Calculated properties

Calculations on Ag8Si3GeS12 [P1] with DFT-PBEsol (remark: doubtful: the cell and its end members may not have kept one structure) yield a mixing enthalpy with respect to P21/c Ag2SiS3 and P21/c Ag2GeS3 of 0.594 meV per atom. Calculations on Ta_Nb in Rb2NbCl6 [No. 225] (1 of 4 replaced) with SevenNet-l3i5 (machine-learned potential) yield a ΔE_sub of -0.44 eV. With HISS, we obtain for RbNa2NiO2(100) surface [No. 139] (9.3 Å slab) a largest local magnetic moment (spin contribution) of 0.947 μ_B. With DFT (r2SCAN), we obtain for Pd9Te16N2 [No. 12] (near configuration) a density of states within about 0.4 eV of the Fermi energy of 0.473 states/eV per atom and a defect–defect interaction energy (negative if attractive) of -0.547 eV. Calculations on Cd substituting for Sb in LaAuSb [P63/mmc] (1 in 12) with DFT (r2SCAN) yield a ΔE_sub of 1.69 eV. With DFT (r2SCAN), we obtain for BaPdO3(11-20) surface [No. 186] (5.7 Å slab) a theoretical lowest direct band-gap energy E_dir of 1.930 eV. Calculations on V_Si^0 in Ti2SiGe3 [No. 21] (36-atom supercell) with DFT (r2SCAN) yield an average outward movement of the atoms coordinating the defect site of -0.020 Å and a greatest distance moved by any host atom of 0.135 Å. With DFT (r2SCAN), we obtain for Rb2AgAuH6(100) surface [No. 139] (11.7 Å slab) an E_vac − E_CBM of 2.03 eV. Calculations on the (110) surface of fergusonite LaNbO4 [C2/c] (9.8 Å film) with DFT-PBEsol yield an E_vac − E_CBM of 1.42 eV. Calculations on Pd2GeO6 [No. 12] with SevenNet-0+D3(BJ) (machine-learned potential) yield a bulk elastic modulus of 52 GPa. Calculations on a neutral Zn vacancy (site 2 of 2) in MnZn2O3 [Cc] (36-atom cell) with PBEsol+DMFT yield a maximum PM-phase persistent d-shell moment of 4.816 μ_B and a largest instantaneous d-shell magnetic moment of 4.835 μ_B. With MS0, we obtain for WMo3Se7Te [No. 156] a theoretical widest gap in the density of states around E_F of 0.651 eV and a theoretical electronic gap between occupied and empty levels of 0.651 eV. Calculations on a neutral K interstitial in K2IrBr6 [Fm-3m] (36-atom cell, from the pure elements) with hybrid DFT (HSE06) (remark: doubtful: it includes the strain energy of another functional's geometry) yield a formation enthalpy of -3.37 eV. With DFT (r2SCAN), we obtain for Zn_Pt in TiCoPtCu [No. 47] (1 of 8 replaced) a length of lattice vector a of 3.515 Å, a b lattice parameter of 3.713 Å, a lattice constant c of 3.941 Å, a mean dopant–neighbour distance over the 12 closest atoms of 2.624 Å and a relative change in mean atomic volume of -0.196 %. Calculations on V_Al^0 in ZrNbAl4 [No. 216] (24-atom supercell) with revTPSS yield a density of states within about 0.4 eV of the Fermi energy of 0.328 states/eV per atom. With PBEsol+D3(BJ), we obtain for Na5Cl4Br [No. 12] (remark: doubtful: it includes the strain energy of another functional's geometry) a formation energy per atom of -1.91 eV/atom. Calculations on V_O^0 in Hf6O [No. 162] (28-atom supercell) with DFT (r2SCAN) yield an average outward movement of the atoms coordinating the defect site of 0.002 Å and a greatest distance moved by any host atom of 0.012 Å. Calculations on KNaPdSe2(110) surface [No. 36] (7.1 Å slab) with hybrid DFT (HSE06) yield a theoretical band gap E_g of 1.23 eV. Calculations on a (110) film of Ti4FeNi (ca. 8 Å thick, outermost iron exchanged for copper) with WC yield a density of states within about 0.2 eV of the Fermi energy of 1.035 states/eV per atom. With MS-B86bl, we obtain for CoPtCu2 [No. 139] (remark: doubtful: it includes the strain energy of another functional's geometry) a formation energy per atom of -0.04 eV/atom. Calculations on Co3Ni(100) surface [No. 59] (7.9 Å slab) with HSE12s (remark: doubtful: the cells may be in different spin or electronic states, so their differences needn't come from the stated change) yield a density of states within about 0.2 eV of the Fermi energy of 0.210 states/eV per atom, a DOS spin polarization near E_F of -6.61 % and a largest local magnetic moment (spin contribution) of 2.255 μ_B. Calculations on Li2UTe3 [C2/m] with r2SCAN+SOC yield a net magnetic moment μ of 0.32 μB/atom. Calculations on Y3Zn2Ga(110) surface [No. 123] (7.5 Å slab) with WC yield a work function φ of 2.97 eV. With DFT (r2SCAN), we obtain for a neutral V-on-Mo antisite in VMoMn4 [F-43m] (24-atom cell) a density of states within about 0.4 eV of the Fermi energy of 1.354 states/eV per atom. Calculations on Ga substituting for In (site 2 of 4) in In4N3P [P3m1] (1 in 16) with r2SCAN+SOC (remark: doubtful: it includes the strain energy of another functional's geometry) yield a ΔE_sub of -0.08 eV. With DD-RSH-CAM, we obtain for ZrSn4S4Se6 [No. 156] a theoretical widest gap in the density of states around E_F of 1.487 eV and a theoretical electronic gap between occupied and empty levels of 1.487 eV. With OFR2, we obtain for Pb_Si in LaV2Si2C [No. 123] (1 of 8 replaced) a density of states within about 0.4 eV of the Fermi energy of 0.665 states/eV per atom. Calculations on Ti6PtGe2(10-10) surface [No. 189] (18.6 Å slab) with PET-OMat-S (machine-learned potential) yield a γ_surf of 1.94 J/m2. Calculations on CoNi5Zn6 [No. 65] with PET-OMat-S (machine-learned potential) yield a formation energy per atom of -0.21 eV/atom. Calculations on a neutral Pb-on-I antisite (site 1 of 3) in Pb4AsI5 [P-1] (30-atom cell) with DD-RSH-CAM (remark: doubtful) yield a total magnetization of the cell of 1 μ_B and a largest local magnetic moment (spin contribution) of 0.190 μ_B. Calculations on Ba2Ca7Se3Te6 [No. 8] with DFT (LDA) yield a theoretical band gap E_g of 1.22 eV. With DD-RSH-CAM, we obtain for Ga_Al^0 (site 2 of 2) in InGaAl2Sb4 [No. 38] (32-atom supercell) a theoretical widest gap in the density of states around E_F of 1.045 eV and a theoretical electronic gap between occupied and empty levels of 1.045 eV.